1. clean Ru(0001), O atom (bonded to C, and to Ru of the surface; one of 3 alike) of intact adsorbed Cr(CO)6, at a coverage of 0.99/nm²: r²SCAN ΔSCF on r²SCAN+rVV10 geometries (remark: not checked against measurements; at best metastable, as a reacted form is lower) core-level O 1s binding-energy shift (relative to O bonded to C in gaseous Cr(CO)6, after adding the adsorbate-free surface's work function) -4.05 eV, initial-state part of the O 1s shift (relative to O bonded to C in gaseous Cr(CO)6, after adding the adsorbate-free surface's work function) -0.90 eV, final-state (screening) part of the O 1s shift (relative to O bonded to C in gaseous Cr(CO)6, after adding the adsorbate-free surface's work function) -3.15 eV
2. bilayer of a-HfO$_{2}$ on top of a-InGa$_{3}$Zn$_{2}$O$_{8}$, O atom (bonded to 1 H at 0.97 Å and 1 In at 2.09 Å with an angle of 106°; bonded to the added H; 2.6 Å into the amorphous InGa3Zn2O8 from the interface) at a Ga vacancy with added 3 H (charge 0; 2.5 Å into the amorphous InGa3Zn2O8 from the interface) in a stack: HSE06 ΔSCF (remark: atoms' shifts narrowly missed their lab check; one small model of the interface) core-level O 1s binding-energy shift (relative to the same atom without the defect) 0.77 eV
3. A-type lanthanum sesquioxide, (Sr$_\text{La}$ + Si$_\text{La}$) complex, charge 0, atom: O with 1 Si at 1.65 Å, 2 La at 2.62 to 2.63 Å and 1 Sr at 2.90 Å, 1.6 Å from the defect: r²SCAN ΔSCF (remark: such values missed their lab check) core-level O 1s binding-energy shift (relative to the same site in the perfect crystal) 1.02 eV, core-level O 1s binding-energy shift (relative to the mean over O's sites in the perfect crystal) 1.15 eV, initial-state part of the O 1s shift (relative to the same site in the perfect crystal) 0.38 eV, final-state (screening) part of the O 1s shift (relative to the same site in the perfect crystal) 0.64 eV
4. bilayer of a-Hf$_{0.5}$Zr$_{0.5}$O$_{2}$ on top of a-SiO$_{2}$, O atom (bonded to 2 Zr at 2.02 to 2.06 Å and 1 Hf at 2.20 Å; 2.0 Å from the defect's centre; 3.5 Å into the amorphous Hf0.5Zr0.5O2 from the interface) at an O vacancy (charge 0; 2.7 Å into the amorphous Hf0.5Zr0.5O2 from the interface) in a stack: r²SCAN ΔSCF on HSE06 geometries (remark: atoms' shifts narrowly missed their lab check; one small model of the interface) core-level O 1s binding-energy shift (relative to the mean line inside the amorphous Hf0.5Zr0.5O2 without the defect) 0.19 eV
5. amorphous In-Ga-Zn oxide (In:Ga:Zn = 1:4:1), O atom (of a hydroxyl; neighbours Ga at 1.97 Å (which has 4 O), Ga at 1.97 Å (5 O); H at 0.983 Å; 0.98 Å from the defect) at interstitial H (charge +1; as a hydroxyl; nearest metals Ga at 2.4 Å, Ga at 2.4 Å, Ga at 2.7 Å, In at 3.1 Å and Ga at 3.1 Å): HSE06 ΔSCF on r²SCAN geometries (remark: a learned potential made the glass; without the cell's charged background, about 0.2 eV higher per unit of positive charge) core-level O 1s binding-energy shift (relative to its element's mean in the defect-free film) 1.53 eV
6. bilayer of a-HfO$_{2}$ on top of a-InGaZnO$_{4}$, O atom (bonded to 1 Ga at 1.83 Å and 2 Zn at 1.91 to 1.97 Å; 4.8 Å from the defect's centre; 1.4 Å into the amorphous InGaZnO4 from the interface) at an O vacancy (charge 0; 2.4 Å into the amorphous InGaZnO4 from the interface) in a stack: PBEsol ΔSCF on HSE06 geometries (remark: atoms' shifts narrowly missed their lab check; one small model of the interface; includes a wider rearrangement of the stack; atoms move off their sites; not converged with the cell's size) core-level O 1s binding-energy shift (relative to the mean line inside the amorphous InGaZnO4 without the defect) -0.67 eV, initial-state part of the O 1s shift (relative to the mean line inside the amorphous InGaZnO4 without the defect) -0.70 eV
7. hydroxylated monoclinic HfO2(-111), with 2.3 terminal OH, 2.3 bridging OH and 2.3 H2O per nm², O atom (bonded to H and C, and to Hf of the surface) of intact adsorbed MeOH, coverage 0.76 per nm²: HSE06 ΔSCF on r²SCAN+rVV10 geometries (remark: not checked against measurements) core-level O 1s binding-energy shift (relative to O bonded to H and C in gaseous MeOH) -0.41 eV
8. bilayer of a-Al$_{2}$O$_{3}$ on top of a-InGaZn$_{4}$O$_{7}$, O atom (bonded to 3 Zn at 1.96 to 2.04 Å and 1 In at 2.14 Å; 2.9 Å from the defect's centre; 2.8 Å into the amorphous InGaZn4O7 from the interface) at an O vacancy with added N (charge 0; spin moment 1 μB; 2.2 Å into the amorphous InGaZn4O7 from the interface) in a stack: PBEsol ΔSCF on HSE06 geometries (remark: atoms' shifts narrowly missed their lab check; one small model of the interface; the mean of any spin-split line) core-level O 1s binding-energy shift (relative to the same atom without the defect) -0.09 eV